* silanol-terminated SiO2 (α-cristobalite, (101) face) with 4.9 single ≡Si–OH sites per nm², surface O atom (bonded to H and Si, and to Ir of the adsorbate; level with the adsorbate-free surface's top heavy atom) beside the adsorbed product of the step O-H* + Ir(EtCp)(cod) → O-Ir(cod)* + EtCpH (cod = 1,5-cyclooctadiene), surface coverage 0.61 nm⁻²: PBEsol ΔSCF on r2SCAN+rVV10 geometries (remark: its lab check passed, but had no case like this; the product may have lower forms) BE(O 1s) relative to E_vac of the surface prior to adsorption (single-line experimental calibration) 539.39 eV, O 1s CLS relative to the substrate component 1.45 eV